DFT results

An O atom (bonded to 2 In, 1 Ga and 1 Zn; 3.61 Å from the defect) at an O vacancy (charge +2; the missing O was bonded to 2 In and 1 Ga; nearest metals In at 2.4 Å, In at 2.5 Å, Ga at 2.9 Å, Ga at 3.0 Å and Zn at 3.1 Å) in amorphous InGaZnO4 of low density (5.53 g/cm³) was studied in HSE06 on r2SCAN geometries (remark: such values missed their lab check; a learned potential made the glass), where its quadrupole coupling C_Q of ¹⁷O equals 3.39 MHz.